DFT results

zinc-blende ZnSe (F-43m), Sn(Se), defect conc. 1E20/cm³, zero charge, 2 unpaired e⁻; r2SCAN + T-matrix and Boltzmann transport (remark: this method missed its lab check; leaves out scattering by the defect's spin or reorientation; rough, as its electronic state depends on the k-points; rough, as a distortion around the defect is nearly unstable); mean phonon-defect scattering rate τ⁻¹ at 0.5 THz from the force-constant perturbation VK alone: 40 ns⁻¹; mean phonon-defect scattering rate τ⁻¹ at 1 THz from the force-constant perturbation VK alone: 81 ns⁻¹; mean phonon-defect scattering rate τ⁻¹ at 1.5 THz from the force-constant perturbation VK alone: 54 ns⁻¹; mean phonon-defect scattering rate τ⁻¹ at 2 THz from the force-constant perturbation VK alone: 64 ns⁻¹; mean phonon-defect scattering rate τ⁻¹ at 3 THz from the force-constant perturbation VK alone: 47 ns⁻¹
Nb3Al (Pm-3n), free-standing 0.72 nm thick (100) film, 5 atomic layers, both faces Al/Nb-terminated, 300 K, current along the more conductive in-plane <100> axis; PBEsol + non-self-consistent spin-orbit coupling on rescaled r2SCAN geometries (remark: not checked against measurements; functionals differ widely on its moments); width-normalized ballistic conductance: 5.49 G₀/nm; ballistic conductance normalised to cross-sectional area: 0.599 ×10¹⁵ S/m²; ballistic G/A as a fraction of the bulk value: 0.662; conductivity normalised by its bulk value at the same constant τ: 0.701
clean (0001) surface of hexagonal La2O3, Si atom (in Cl4Si2; bonded to 2 Cl and Si, and to O of the surface; one of 2 alike) of reacted Si2Cl6 (split into Cl4Si2 (on La and O) and 2 × Cl (on La)), surface concentration Γ = 0.83 nm⁻²; PBEsol ΔSCF on r2SCAN+rVV10 geometries (remark: not checked against measurements; other products may be lower; a little less sure, as it converged slowly); Si 2p3/2 core-level shift (CLS) from the line of Si with bonds to 3 Cl and to Si in gas-phase Si2Cl6: -2.49 eV
polar orthorhombic (Pca21) Hf0.5Zr0.5O2 with Pr on 18.8% of the cation sites and compensating vacancies on 4.69% of the O sites, stress-free, one quasi-random Hf13Zr13Pr6O61 cell, single domain, axis 1 the long one and 3 along the polarization as counted from fluorite; r2SCAN+rVV10 (remark: not checked against measurements; the polar phase is strongly distorted); piezoelectric coefficient d33: -0.2 pm/V; piezoelectric coefficient d31: 2.5 pm/V; piezoelectric coefficient d32: -1.7 pm/V; piezoelectric coefficient d15: 4.9 pm/V; piezoelectric coefficient d24: 10.7 pm/V; d33,f (clamped film, along c): -0.05 pm/V
dissociation of adsorbed WOF4 into adsorbed WF4 and O on I-covered, Si-terminated tetragonal WSi2(112) (5.6 I nm⁻²), in-plane cell area 1.24 nm²; RPBE//rev-vdW-DF2 (remark: the layer has a lower arrangement that the search missed; the surface itself rearranges; the layer rearranges into a higher form than its reference, and a lower one may exist; may include a further rebuilding of the surface; DFT didn't follow the whole path); transition-state level on the energy profile, with the gas-phase reactant as zero: 4.12 eV
amorphous In-Zn oxide (In:Zn = 2:1), In atom (bonded to 5 O at 2.08 to 2.16 Å), defect-free, quenched sample 7; DFT (r2SCAN) (remark: such values missed their lab check, which had only other elements; a learned potential made the glass); indium-115 quadrupolar coupling C_Q: -76 MHz; electric-field-gradient (EFG) asymmetry η: 0.78
a-Si:H supercell of composition H12Si108 (hydrogen atomic fraction 10%), one Kr atom; transition-state theory on r2SCAN on r2SCAN+rVV10 geometries (remark: not checked against measurements; a learned potential made the glass; uncertain by an order of magnitude or more; a real film may be far more permeable; in some cells a lower path may be missing); dilute-gas permeability at 25 °C (log10 of the value in mol/(m s Pa), median of 5 cells): -102.5; dilute-gas permeability at 200 °C (log10 of the value in mol/(m s Pa), median of 5 cells): -70.0; dilute-gas permeability at 400 °C (log10 of the value in mol/(m s Pa), median of 5 cells): -53.5
monoclinic HfO2, Ag(i), charge 0, spin 1/2, about C1 symmetry, nucleus: Hf with 7 O at 2.09 to 2.32 Å and 1 Ag at 2.57 Å, 2.57 Å from the atom with the most spin; hybrid DFT (HSE06) (remark: hardly checked against measurements for such a metal; this charge is never the stable one; the orbital term is left out, and may be large; the isotropic part lacks core polarization); ¹⁷⁷Hf principal hyperfine coupling constant (smallest in magnitude): 3.86 MHz; intermediate-magnitude principal value of the ¹⁷⁷Hf hyperfine tensor: 6.08 MHz; ¹⁷⁷Hf principal hyperfine coupling constant (largest in magnitude): 25.9 MHz
single Rh adatom at an A-type step on Rh(111) with Sn in every other edge site; transition-state theory on RPBE with PBEsol's prefactor (remark: the same calculation in r2SCAN+rVV10 missed its lab check on barriers; the added element's arrangement is assumed; the prefactor is assumed, and may be tenfold off; only a scale, as the barrier is under 3 kT); adatom jump rate per path on the terrace at 250 °C: 2.7e+11 s⁻¹; adatom jump rate per path on the terrace at 400 °C: 5e+11 s⁻¹
O interstitial near the amorphous HfO2/amorphous InGaZn4O7 interface, interface 2, depth 1.6 Å (a-HfO2), coordinated by 1 O at charge +2 and by 1 Hf, 1 In, 2 Zn at charge -2; TASK (remark: one site in one model; the defect moves or rebonds away from this site; its depth differs with its charge; the same calculation in HSE06 missed its lab check); thermodynamic charge-state transition energy (+1/-1) measured from the valence band top of amorphous InGaZn4O7: 1.02 eV; thermodynamic charge-state transition energy (-1/-2) measured from the valence band top of amorphous InGaZn4O7: 1.17 eV
splitting of CHCHCC* into CHCC* + CH* on the mixed silicon/titanium-terminated Ti5Si3(0001) surface; optB88-vdW//rev-vdW-DF2 (remark: the same calculation in rev-vdW-DF2 missed its lab check; the program warned about an electronic state; a much lower path may exist); reaction barrier measured from the adsorbed reactant: 1.66 eV
HfCp2Me2 adsorbed on bare Ru(0001), molecular adsorption, coverage 0.99 nm⁻²; r2SCAN+rVV10 (remark: this method missed its lab check; partly dissociated, with a bond stretched by over 18%); Ead (negative values indicate attraction to the surface): -3.05 eV